Computed values

With r2SCAN, we obtain for the (100) surface of SrPd2Sb (Pnma) (11.6 Å film) a mean nearest-neighbor separation of 2.760 Å, a slab thickness between the outermost nuclei of 10.08 Å and a min. internuclear distance of 2.634 Å. With r2SCAN, we obtain for the HfSc2B6(10-10) surface (P6/mmm) (thickness t = 18.8 Å) a mean nearest-neighbor separation of 2.015 Å, a slab thickness between the outermost nuclei of 17.50 Å and a min. internuclear distance of 1.641 Å. Calculations on the CuCoO3(11-20) surface (R-3) (thickness t = 4.8 Å) with PBEsol (remark: doubtful) yield a mean nearest-neighbor separation of 1.804 Å, a slab thickness between the outermost nuclei of 4.015 Å and a min. internuclear distance of 1.684 Å. Calculations on the PbYb(101) surface (P4/mmm) (thickness t = 5.5 Å) with r2SCAN (remark: doubtful) yield a mean nearest-neighbor separation of 3.297 Å and a min. internuclear distance of 3.297 Å. Calculations on the Zn4CdTe5(100) surface (I-4) (thickness t = 9.7 Å) with HSE06 yield a mean nearest-neighbor separation of 2.566 Å, a slab thickness between the outermost nuclei of 9.681 Å and a min. internuclear distance of 2.459 Å. Calculations on the (100) surface of EuGa4 (I4/mmm) (6.5 Å film) with PBEsol yield a mean nearest-neighbor separation of 2.715 Å, a slab thickness between the outermost nuclei of 4.736 Å and a min. internuclear distance of 2.561 Å. With PBEsol, we obtain for a (10-10) film of Sc3RhAl3Sn2 (about 12 Å thick (on the ordered crystal's own axes), with Lu for the outermost Sc) a mean nearest-neighbor separation of 2.681 Å, a vertical distance between the top and bottom atoms of 10.65 Å and a distance from a substituted site to the nearest host atom in the film of 2.727 Å. Calculations on the (11-20) surface of Mn2Co2SiGe (P-6m2) (7.9 Å film) with PBEsol yield a mean nearest-neighbor separation of 2.357 Å, a slab thickness between the outermost nuclei of 6.449 Å and a min. internuclear distance of 2.245 Å. Calculations on the Ga2Sc2La(100) surface (I4/mmm) (thickness t = 6.6 Å) with r2SCAN yield a mean nearest-neighbor separation of 2.763 Å, a slab thickness between the outermost nuclei of 4.468 Å and a min. internuclear distance of 2.457 Å. Calculations on a film with its surfaces parallel to the (110) planes of Rb2TeO2F4 (film thickness ca. 10 Å, Miller–Bravais indices {10-10} in the hexagonal parent, Tl substitution at the outermost Rb positions) with PBEsol yield a mean nearest-neighbor separation of 2.087 Å, a vertical distance between the top and bottom atoms of 8.659 Å and a distance from a substituted site to the nearest host atom in the film of 2.628 Å. With r2SCAN, we obtain for the AgAu2Pd6(001) surface (C2/m) (thickness t = 7.9 Å) a mean nearest-neighbor separation of 2.705 Å, a slab thickness between the outermost nuclei of 6.860 Å and a min. internuclear distance of 2.685 Å. Calculations on the Ba3Ge4(010) surface (Immm) (thickness t = 12.4 Å) with r2SCAN yield a mean nearest-neighbor separation of 2.914 Å, a slab thickness between the outermost nuclei of 10.46 Å and a min. internuclear distance of 2.431 Å.